First-principles data

1. Sn₅C₃ [P4̄3m]: MACE-MPA-0 (machine-learned potential) heat of formation 0.81 eV/atom
2. CuNa₂Cl₃ [P3̄m1]: PBEsol heat of formation -1.31 eV/atom
3. NiPt₂IrGe₂ [P4̄m2]: SevenNet-l3i5 (machine-learned potential) heat of formation -0.31 eV/atom
4. Hf₈C₅ [R3̄m]: PBE heat of formation -0.83 eV/atom
5. Mn₂OTe [R3̄m]: SCAN (remark: doubtful: it includes the strain energy of another functional's geometry) heat of formation -0.83 eV/atom
6. Sm2FeAl6P4 [R-3m]: PBE heat of formation -0.57 eV/atom
7. AlIn₅Cu₃ [P3m1]: PBE (remark: doubtful: it includes the strain energy of another functional's geometry) heat of formation 0.07 eV/atom
8. Hg5SeTe4 [Imm2]: LDA heat of formation -0.13 eV/atom
9. double perovskite AgKCs₂F₆: r²SCAN heat of formation -2.32 eV/atom
10. Ge2Ta2O7 [Fd-3m]: PBEsol (remark: doubtful: it includes the strain energy of another functional's geometry) heat of formation -2.26 eV/atom
11. Ni₂Zr₅Tm₄P₄ [P4/mbm]: PBE heat of formation -0.93 eV/atom
12. InSc₂YN₄ [Cm]: PET-MAD-S 1.6 (machine-learned potential) heat of formation -1.56 eV/atom